C2H6N10O2 in No. 2, under biaxial strain of +1% in the (001) plane by rVV10 -> calculated band-gap energy 3.14 eV
Hf2Co3Ni4 in No. 12 by SevenNet-l3i5 (machine-learned potential) -> bulk elastic modulus 185 GPa
TaNbTe8 in No. 89 by AM05 -> cell volume per atom 29.0 Å³/atom
Ag6SeO6 in R-3 by SevenNet-0 (machine-learned potential) (remark: doubtful: it relaxed to a cell whose proportions differ from the given one's by over 8%) -> min. optical phonon freq. at Γ (imag. as negative) 33.72 cm^-1
TaNiPt in No. 12, pressurized to 6 GPa by MS2 (remark: doubtful: the average over energy may be far from the value at the Fermi level itself, and can even change the other way) -> near-Fermi-level density of states (DOS, window half-width ≈ 0.4 eV) 0.465 states/eV per atom
Pb4Bi2O in No. 139 by MACE-MPA-0 (machine-learned potential) (remark: without LO-TO splitting) -> top zone-centre optical mode 82 cm^-1
CrTiSiC3 in No. 156, with the lattice vectors of WTiSiC3 by PBEsol+DMFT -> maximum long-time d-shell magnetic moment in the paramagnetic phase 1.484 Bohr magnetons, maximum equal-time d-shell moment 2.306 Bohr magnetons
Y4PAsSb2 in No. 10 by r2SCAN-L -> near-Fermi-level density of states (DOS, window half-width ≈ 0.2 eV) 0.119 states/eV per atom
Ba2Cu6In in No. 164, with the lattice vectors of Ba2Ag6In by HISS -> calculated band-gap energy 0.00 eV
Nb2S2SeTe, sheet by DFT-r2SCAN -> ΔHf -0.97 eV atom⁻¹
TiCo4Al3 in I4/mmm, at 6 GPa by DFT-r2SCAN -> near-Fermi-level density of states (DOS, window half-width ≈ 0.2 eV) 0.468 states/eV per atom, degree of spin polarisation around EF 70.44 %, maximum spin magnetic moment on a single atom 0.496 Bohr magnetons
Ba3Zn2Sn4 in No. 12, under biaxial strain of -1% in the (001) plane by DFT-r2SCAN -> cell volume per atom 32.4 Å³/atom
C12H4F4Cl2Se2 in No. 2, uniaxial strain ∥ [010]: -0.5% by HSE06+D3 (remark: doubtful) -> hole effective mass (harmonic mean over directions) 1.043 m₀
Mg4Bi3SbO14 in No. 12 by SevenNet-l3i5 (machine-learned potential) -> bulk elastic modulus 116 GPa
Ta2FeSi2 in No. 127 by DFT-PBEsol -> VRH shear modulus G 128.9 GPa, Hill-averaged Young's modulus 325.6 GPa, elastic stiffness c11 374.1 GPa, elastic stiffness c12 177.9 GPa, elastic stiffness c13 149.2 GPa, elastic stiffness c33 362.3 GPa
BaMgAgGa in R3m, +3.6% uniaxial strain along [0001] by DFT-PBEsol -> near-Fermi-level density of states (DOS, window half-width ≈ 0.2 eV) 0.643 states/eV per atom, average Fermi velocity 3.692 10⁵ m/s, uniaxial stress (+ tensile, − compressive) 1.613 GPa
LaCdIn in No. 186 by LAK -> near-Fermi-level density of states (DOS, window half-width ≈ 0.2 eV) 0.130 states/eV per atom
PdAu4 in Immm by SevenNet-l3i5 (machine-learned potential) -> cell volume per atom 17.5 Å³/atom
Hf4MoIr3 in I4/mmm by DFT-HSE06 -> near-Fermi-level density of states (DOS, window half-width ≈ 0.2 eV) 0.289 states/eV per atom, VRH shear modulus G 85.03 GPa, Hill-averaged Young's modulus 225.1 GPa, elastic stiffness c11 346.0 GPa, elastic stiffness c12 162.1 GPa, elastic stiffness c13 124.9 GPa
As3Se2S2 in No. 12 by DFT-PBEsol -> ΔHf -0.01 eV atom⁻¹
SrSi4O9 in No. 188, with the lattice vectors of BaSi4O9 by M05-2X -> calculated minimum vertical band gap 9.342 eV
BaSrSbBr in R3m by DFT-PBEsol (remark: doubtful) -> ⟨ε∞⟩ 7.067, direction-averaged n(0) 2.659
HfZrAg in No. 129 by DFT-HSE06 -> calculated band-gap energy 0.00 eV
HfZrSbAs in No. 187 by DFT (LDA) -> near-Fermi-level density of states (DOS, window half-width ≈ 0.4 eV) 0.306 states/eV per atom